Relaxed structures from a DFT study of an N vacancy near the interface of Al2SiO5 on GaN(0001)

They can include metastable forms and reference structures, such as a clean host or a free molecule. Learned potentials proposed many of the starting structures, and made any amorphous part.

A periodic cell (Al60Ga150H8N149O152Si30, charge +2, net moment 1 μB), relaxed in HSE06:
549
Lattice="11.037 11.47 0 -11.92 11.47 0 0.5053 -0.5656 23.5528" pbc="T T T"
N -10.486 10.138 0.05
N -8.335 12.396 0.036
N 3.144 12.397 0.05
N 0.467 1.665 0.066
N 2.694 3.963 0.096
N -3.406 5.554 0.086
N -1.199 7.846 0.077
N -4.244 8.604 0.055
N 7.239 8.601 0.055
N 0.992 10.137 0.064
N -2.104 10.872 0.084
N 9.38 10.872 0.084
N 0.023 13.138 0.068
N 2.254 15.438 0.095
N -3.846 17.022 0.085
N -1.637 19.318 0.073
Ga 3.634 7.526 0.52
Ga -3.468 12.198 0.493
Ga 8.021 12.198 0.491
Ga -6.539 12.964 0.494
Ga 4.949 12.969 0.483
Ga -4.35 15.202 0.545
Ga 7.132 15.204 0.543
Ga 3.194 19.008 0.533
Ga -0.794 3.004 0.644
Ga 1.417 5.294 0.631
Ga -1.608 6.004 0.615
Ga -4.787 6.826 0.626
Ga -5.632 9.834 0.561
Ga 5.858 9.836 0.55
Ga -8.662 10.557 0.592
Ga 2.817 10.555 0.588
Ga -1.241 14.48 0.644
Ga -7.413 15.98 0.58
Ga 4.067 15.989 0.579
Ga 0.976 16.774 0.628
Ga -2.047 17.479 0.614
Ga -5.226 18.292 0.626
Ga 0.581 8.325 0.654
Ga -2.547 9.081 0.725
Ga -11.81 11.381 0.718
Ga -0.344 11.386 0.71
Ga -9.679 13.661 0.691
Ga 1.793 13.673 0.683
Ga 0.145 19.805 0.659
Ga -2.981 20.552 0.724
N -3.878 3.741 2.518
N -7.863 7.563 2.535
N 3.614 7.551 2.534
N -5.633 9.881 2.53
N 5.857 9.882 2.528
N -3.453 12.161 2.482
N 8.03 12.16 2.481
N -6.526 12.915 2.48
N 4.965 12.92 2.476
N -4.324 15.211 2.517
N -0.79 2.98 2.594
N 1.426 5.294 2.587
N -1.654 6.039 2.577
N -4.757 6.81 2.587
N 0.557 8.326 2.595
N -2.533 9.101 2.645
N -8.722 10.619 2.557
N 2.758 10.62 2.587
N -11.825 11.38 2.637
N -0.356 11.385 2.636
N -9.629 13.662 2.618
N 1.844 13.671 2.615
N -1.234 14.452 2.595
N -7.411 15.965 2.557
N 4.068 15.969 2.557
N 0.983 16.769 2.585
N -2.096 17.511 2.574
N -5.199 18.279 2.588
N 0.12 19.805 2.593
N -2.972 20.571 2.643
Ga 4.104 9.316 3.117
Ga 3.213 12.429 3.139
Ga 0.528 1.7 3.246
Ga -2.566 2.469 3.168
Ga 2.75 3.993 3.191
Ga -0.337 4.764 3.21
Ga -3.436 5.527 3.177
Ga -6.535 6.293 3.166
Ga 4.949 6.278 3.164
Ga 1.883 7.054 3.227
Ga -1.214 7.812 3.229
Ga -4.329 8.594 3.201
Ga 7.165 8.588 3.199
Ga -7.401 9.341 3.172
Ga -10.474 10.117 3.233
Ga 0.972 10.109 3.186
Ga -2.143 10.901 3.219
Ga 9.354 10.899 3.221
Ga -5.211 11.657 3.165
Ga 6.282 11.66 3.159
Ga -8.277 12.394 3.193
Ga 0.078 13.179 3.24
Ga -3.015 13.94 3.169
Ga -6.088 14.695 3.158
Ga 5.397 14.709 3.154
Ga 2.307 15.481 3.187
Ga -0.779 16.241 3.209
Ga -3.874 16.993 3.178
Ga 1.443 18.537 3.229
Ga -1.643 19.287 3.228
N -2.555 2.463 5.13
N -3.431 5.526 5.14
N -6.532 6.29 5.131
N 4.946 6.29 5.133
N 4.089 9.336 5.134
N -7.407 9.351 5.141
N -5.201 11.652 5.13
N 6.278 11.652 5.133
N 3.197 12.426 5.145
N -2.997 13.934 5.13
N -6.087 14.699 5.122
N 5.392 14.701 5.123
N -3.873 16.994 5.141
N 0.538 1.696 5.195
N 2.743 3.989 5.154
N -0.334 4.76 5.16
N 1.87 7.065 5.183
N -1.207 7.833 5.184
N -4.322 8.595 5.158
N 7.157 8.593 5.16
N -10.49 10.122 5.183
N 0.978 10.122 5.183
N -2.113 10.892 5.172
N 9.364 10.892 5.17
N -8.289 12.401 5.155
N 0.096 13.166 5.195
N 2.302 15.46 5.154
N -0.777 16.229 5.159
N 1.428 18.533 5.178
N -1.651 19.299 5.178
Ga 2.765 10.626 5.466
Ga 0.098 -0.09 5.824
Ga 2.311 2.206 5.806
Ga -0.79 2.975 5.781
Ga -3.876 3.739 5.756
Ga 4.51 4.502 5.763
Ga 1.431 5.263 5.789
Ga -1.662 6.032 5.766
Ga -4.772 6.801 5.76
Ga 6.711 6.795 5.76
Ga 3.642 7.549 5.781
Ga -7.835 7.57 5.79
Ga 0.554 8.33 5.815
Ga -2.56 9.1 5.787
Ga 8.932 9.1 5.786
Ga -5.653 9.867 5.783
Ga 5.849 9.87 5.772
Ga -8.723 10.619 5.814
Ga -0.36 11.394 5.816
Ga -3.446 12.164 5.785
Ga 8.05 12.163 5.789
Ga -6.531 12.924 5.773
Ga 4.97 12.933 5.763
Ga 1.855 13.696 5.793
Ga -1.242 14.455 5.78
Ga -4.325 15.206 5.76
Ga 4.069 15.986 5.763
Ga 0.987 16.748 5.785
Ga -2.103 17.508 5.77
Ga 0.116 19.814 5.82
N -0.784 2.977 7.733
N -3.879 3.728 7.714
N 4.497 4.508 7.721
N 1.435 5.281 7.74
N -1.646 6.036 7.712
N -4.776 6.796 7.714
N 6.698 6.8 7.718
N -7.835 7.562 7.738
N 3.635 7.564 7.737
N -2.548 9.097 7.745
N 8.93 9.098 7.744
N -5.654 9.869 7.739
N 5.816 9.876 7.736
N -3.43 12.164 7.738
N 8.048 12.156 7.742
N -6.543 12.932 7.722
N 4.934 12.917 7.719
N -1.227 14.446 7.734
N -4.324 15.204 7.717
N 4.058 15.976 7.721
N 0.988 16.743 7.736
N -2.093 17.509 7.715
N 0.086 -0.095 7.791
N 2.303 2.205 7.778
N 0.584 8.372 7.778
N -8.733 10.615 7.781
N -0.353 11.383 7.788
N 1.854 13.664 7.771
N 0.124 19.829 7.775
Ga -3.431 5.534 8.301
Ga -5.215 11.666 8.341
Ga -3.868 16.999 8.305
Ga 0.523 1.696 8.39
Ga -2.539 2.474 8.373
Ga 2.747 3.999 8.393
Ga -0.327 4.753 8.355
Ga 4.958 6.246 8.405
Ga -6.537 6.286 8.396
Ga 1.883 7.044 8.404
Ga -1.231 7.81 8.358
Ga -4.335 8.579 8.357
Ga 7.184 8.564 8.363
Ga -7.413 9.328 8.423
Ga -2.17 10.872 8.425
Ga 9.354 10.871 8.423
Ga 6.286 11.67 8.357
Ga -8.283 12.391 8.407
Ga 0.064 13.18 8.404
Ga -2.992 13.949 8.374
Ga -6.1 14.711 8.36
Ga 5.39 14.741 8.365
Ga 2.307 15.504 8.395
Ga -0.774 16.233 8.354
Ga 1.445 18.533 8.383
Ga -1.641 19.292 8.358
Ga 4.223 9.18 8.507
Ga -10.488 10.139 8.468
Ga 3.228 12.546 8.466
Ga 0.803 10.095 8.562
N -3.41 5.543 10.224
N -3.851 17.018 10.229
N -2.531 2.493 10.331
N -0.313 4.755 10.302
N 1.889 7.052 10.326
N -1.178 7.809 10.287
N -4.338 8.567 10.296
N 7.132 8.57 10.297
N -5.215 11.697 10.263
N 6.269 11.696 10.273
N -2.975 13.961 10.333
N -6.109 14.737 10.306
N 5.366 14.73 10.306
N -0.757 16.223 10.302
N 1.45 18.521 10.313
N -1.615 19.282 10.293
N 0.501 1.693 10.352
N 2.737 4.005 10.361
N 4.933 6.26 10.36
N -7.411 9.294 10.375
N 4.071 9.298 10.391
N -2.175 10.862 10.396
N 9.307 10.858 10.401
N -8.283 12.384 10.377
N 3.19 12.381 10.379
N 0.054 13.163 10.358
N 2.294 15.472 10.357
N 4.494 17.722 10.353
N -10.503 10.171 10.481
N 0.962 10.168 10.495
Ga -1.655 6.031 10.847
Ga -2.092 17.511 10.849
Ga 2.285 2.2 10.886
Ga -3.88 3.794 10.855
Ga -4.764 6.775 10.884
Ga 6.719 6.773 10.895
Ga -5.642 9.882 10.896
Ga 5.869 9.893 10.926
Ga -6.521 12.936 10.939
Ga 1.823 13.691 10.905
Ga -4.327 15.265 10.855
Ga 0.14 19.793 10.94
Ga -0.776 3.005 10.978
Ga 1.425 5.288 10.971
Ga 0.561 8.294 10.965
Ga -2.579 9.019 10.998
Ga 8.915 9.017 10.997
Ga 11.047 11.408 11.046
Ga -3.496 12.189 10.965
Ga 8.009 12.191 10.966
Ga 4.979 12.939 10.958
Ga -1.233 14.485 10.984
Ga 0.981 16.777 10.962
Ga 4.496 4.497 11.051
Ga -7.847 7.519 11.106
Ga 3.621 7.494 11.134
Ga -8.666 10.589 11.113
Ga 2.803 10.588 11.12
Ga -0.465 11.428 11.073
Ga 4.054 15.979 11.053
H -2.42 8.683 12.482
H -2.926 20.106 12.477
O -5.456 10.35 12.601
O 5.978 10.362 12.628
O 2.231 2.095 12.744
O -3.911 3.83 12.699
O -1.689 5.676 12.687
O -4.63 6.407 12.666
O 0.937 8.203 12.749
O 1.788 13.551 12.748
O -4.351 15.3 12.7
O -2.129 17.139 12.688
O -5.076 17.876 12.676
O 0.516 19.648 12.744
O -3.576 12.559 12.83
O 7.9 12.557 12.828
O -6.467 13.296 12.795
O 5.014 13.291 12.8
O -0.397 0.385 12.892
O -0.373 3.163 12.876
O 4.156 4.166 12.918
O 1.171 5.46 12.864
O 3.545 7.077 12.902
O -8.179 10.439 12.877
O 3.274 10.431 12.87
O -0.84 11.851 12.907
O -0.814 14.629 12.879
O 3.709 15.619 12.916
O 0.733 16.918 12.857
O 3.114 18.523 12.874
Al -4.812 13.735 13.419
Al 6.676 13.738 13.423
Al 0.614 1.782 13.516
Al -0.356 4.833 13.498
Al -3.283 5.434 13.504
Al 0.168 13.253 13.53
Al -0.791 16.304 13.496
Al -3.723 16.898 13.505
Al -8.059 13.702 13.605
Al 3.422 13.711 13.613
Al 2.158 6.621 13.822
Al 1.708 18.114 13.789
Al -2.431 11.656 13.894
Al 9.063 11.656 13.882
O -3.336 10.087 14.006
O 8.14 10.093 13.989
Si -5.023 10.074 14.09
Si 6.459 10.079 14.105
Si 0.547 8.812 14.191
Si 0.11 20.282 14.174
Al -5.126 7.038 14.27
Al 6.364 7.038 14.286
O -10.14 10.189 14.439
O 1.332 10.192 14.45
Si -8.609 10.79 14.375
Si 2.864 10.788 14.378
Si 3.833 16.229 14.448
O -1.429 20.356 14.448
Si 4.288 4.752 14.455
O -0.988 8.868 14.486
O -3.354 7.031 14.608
O -5.536 8.644 14.602
O 5.953 8.645 14.611
O -8.47 12.358 14.637
O 3.017 12.354 14.626
O -3.784 18.502 14.61
O 5.567 5.595 14.836
Al 8.839 8.634 14.84
O 5.121 17.061 14.822
O -2.681 4.477 14.854
Al -2.647 8.627 14.855
O -3.13 15.947 14.863
O 2.961 5.498 15.11
O 1.158 7.53 15.072
O -4.797 13.875 15.089
O 6.672 13.882 15.091
O -7.819 14.71 15.134
O 3.646 14.718 15.138
O 2.512 16.979 15.1
O 0.709 19 15.065
O 0.781 1.724 15.186
O -5.435 11.178 15.158
O 6.051 11.183 15.172
O 0.35 13.196 15.196
O -0.273 5.254 15.269
O -0.714 16.718 15.267
O -2.192 12.233 15.463
O 9.273 12.233 15.455
O -7.918 10.281 15.832
O 3.56 10.28 15.831
Si -1.701 4.761 16.032
Si -2.141 16.228 16.032
Al 0.103 6.759 16.441
O -2.869 9.233 16.418
O 8.611 9.247 16.401
Al -0.334 18.23 16.434
Al 1.089 0.851 16.579
Al -6.298 11.091 16.647
Al 0.643 12.312 16.586
Si -5.229 13.907 16.586
Si 6.244 13.912 16.589
Al 5.181 11.101 16.654
O -6.592 12.986 16.84
O 4.878 12.994 16.844
Al -8.258 13.867 16.753
Al 3.203 13.883 16.765
O -1.37 3.381 16.863
O -10.694 10.602 16.879
O 0.784 10.596 16.886
O -1.803 14.847 16.862
O 1.764 3.515 16.981
Al 2.776 5.036 16.982
O -1.778 6.119 16.952
Al -2.417 12.825 17.017
Al 9.056 12.815 17.012
O 1.339 14.985 16.982
Al 2.344 16.521 16.976
O -2.216 17.585 16.954
O -5.313 15.356 17.231
O 6.171 15.361 17.235
O -9.207 12.462 17.301
O 2.271 12.458 17.299
O 1.471 6.19 17.421
O -0.305 8.167 17.39
Al -8.812 10.643 17.381
Al 2.667 10.641 17.383
O 1.029 17.661 17.42
O -0.75 19.642 17.371
O -4.126 13.087 17.54
O 7.347 13.085 17.539
Al 0.229 3.248 17.711
O 4.013 3.883 17.748
O 3.896 6.608 17.706
O -4.767 6.778 17.75
Al -0.201 14.72 17.708
O 3.453 18.081 17.702
O 6.712 6.774 17.757
Si -3.328 9.701 17.835
Si 8.153 9.7 17.824
O -4.937 10.137 17.77
O 6.542 10.133 17.77
O 3.576 15.366 17.752
O -0.169 1.395 17.879
O -0.605 12.865 17.883
Si 0.408 9.434 17.971
Si -0.037 20.906 17.958
Al -3.044 6.736 18.23
O -9.446 9.06 18.182
O 2.037 9.059 18.188
O -7.258 10.802 18.203
O 4.221 10.8 18.205
O -2.539 11.187 18.228
O 8.937 11.189 18.223
Al -3.482 18.201 18.229
Si -6.157 6.899 18.534
Si 5.32 6.894 18.538
Al 2.419 7.329 18.453
Al 1.977 18.802 18.453
Al -6.357 15.551 18.604
Al 5.126 15.559 18.605
O -3.025 8.445 18.82
O 8.46 8.443 18.805
O -0.159 4.102 19.172
Al -6.035 10.061 19.217
Al 5.446 10.057 19.217
O -0.217 10.203 19.209
Al 10.318 11.62 19.249
O -0.596 15.57 19.169
O -0.665 21.669 19.198
O -2.639 5.316 19.273
O -6.511 8.305 19.283
O 4.968 8.301 19.291
Al -1.161 11.62 19.254
O -3.078 16.781 19.272
Al -4.378 13.2 19.4
Al 7.099 13.201 19.398
O -2.316 2.55 19.474
O -2.752 14.015 19.471
O 5.373 5.581 19.564
O 4.937 17.057 19.562
Si -1.713 4.095 19.669
O -5.721 14.287 19.65
O 5.757 14.289 19.651
Si -2.149 15.561 19.667
O -4.818 11.549 19.977
O 6.659 11.549 19.976
O 2.074 6.97 20.058
O 1.629 18.435 20.055
O -0.791 0.903 20.9
O -1.23 12.373 20.904
O -6.129 10.022 21.08
O 5.35 10.021 21.082
O 1.418 2.57 21.323
O -1.351 3.824 21.298
O 2.323 4.727 21.32
O -2.085 7.301 21.318
O -10.177 11.098 21.315
O 1.304 11.098 21.329
O 0.981 14.041 21.324
O -1.789 15.29 21.296
O 1.883 16.2 21.322
O -2.528 18.769 21.315
O -5.128 7.494 21.361
O 6.348 7.49 21.365
O -8.555 9.04 21.379
O 2.928 9.043 21.395
O -3.442 9.845 21.358
O 8.034 9.84 21.354
O -4.257 13.448 21.353
O 7.218 13.446 21.353
O -7.31 14.094 21.425
O 4.169 14.088 21.428
Al -2.041 2.148 21.526
Al -5.817 5.875 21.513
Al 5.66 5.869 21.513
O 0.308 6.037 21.492
Si 2.403 6.356 21.502
O 4.043 6.678 21.524
Al -6.873 8.436 21.534
Al 4.609 8.431 21.529
O 0.233 8.652 21.478
Si -4.724 10.795 21.481
Si 6.756 10.794 21.478
Al -2.483 13.618 21.529
Si -5.68 14.406 21.516
Si 5.798 14.408 21.514
O -5.227 15.949 21.513
O 6.248 15.95 21.512
O -0.14 17.505 21.489
Si 1.967 17.83 21.501
O 3.604 18.151 21.516
O -0.212 20.122 21.467
Al 0.465 4.233 21.582
Al 0.025 15.706 21.583
Al -3.551 8.13 21.706
Al 7.929 8.126 21.706
Al 0.831 0.992 21.761
Al 3.049 3.208 21.802
Si -9.961 9.593 21.826
Si 1.519 9.593 21.835
Al 0.389 12.466 21.762
Al 2.611 14.683 21.799
Si -0.602 7.318 21.873
Si -1.043 18.789 21.869
H -2.94 5.002 22.62
H -1.6 10.225 22.62
H 9.892 10.225 22.62
H -7.883 11.832 22.57
H 3.593 11.829 22.584
H -3.38 16.47 22.619
N -4.744 11.126 23.256
N 6.738 11.125 23.254
N -2.012 1.934 23.429
N 2.312 6.521 23.382
N -2.455 13.403 23.431
N -5.606 14.159 23.425
N 5.874 14.164 23.425
N 1.872 17.996 23.379
N 0.211 4.173 23.525
N -6.007 5.717 23.541
N 5.474 5.711 23.542
N -6.85 8.742 23.502
N 4.631 8.74 23.515
N -0.229 15.644 23.525
